Compound; Space group; Functional; Remark; E_f [eV/atom]
HfWSi; Ima2; PBE; -; -0.4
CaHgSb; P-62m; PBEsol; -; -0.6
Fe2SSe; P4mm; rev-vdW-DF2; -; -0.5
ScNbCS; R3m; optB88-vdW; doubtful: it includes the strain energy of another functional's geometry; -1.3